Simulation summary

With LAK on r2SCAN geometries, we obtain for an In atom (bonded to 6 O at 2.11 to 2.37 Å) in amorphous InGaZnO4 of low density (5.24 g/cm³) (defect-free, quenched sample 1) (remark: such values missed their lab check, which had only other elements; a learned potential made the glass) a ¹¹⁵In quadrupole coupling C_Q (eQV_zz/h) of -140 MHz.
With r2SCAN with semicore states, we obtain for an In atom (bonded to 5 O at 2.01 to 2.33 Å) in amorphous multicomponent oxide with In, Ga and Zn cations in a mole ratio of 3:1:1 (pristine structure from quench run 4) (remark: such values missed their lab check, which had only other elements; a learned potential made the glass) a ¹¹⁵In quadrupole coupling C_Q (eQV_zz/h) of -381 MHz.
With HSE06 on r2SCAN geometries, we obtain for an In atom (bonded to 6 O at 2.12 to 2.35 Å) in amorphous In2O3 (defect-free, quenched sample 2) (remark: such values missed their lab check, which had only other elements; a learned potential made the glass; the sign means little, as η is near 1) a ¹¹⁵In quadrupole coupling C_Q (eQV_zz/h) of 169 MHz.
Calculations on an In atom (bonded to 5 O at 2.04 to 2.23 Å) in amorphous multicomponent oxide with In, Ga and Zn cations in a mole ratio of 3:1:2 (pristine structure from quench run 3) with r2SCAN (remark: such values missed their lab check, which had only other elements; a learned potential made the glass) yield a ¹¹⁵In quadrupole coupling C_Q (eQV_zz/h) of 374 MHz and a quadrupolar asymmetry of 0.82.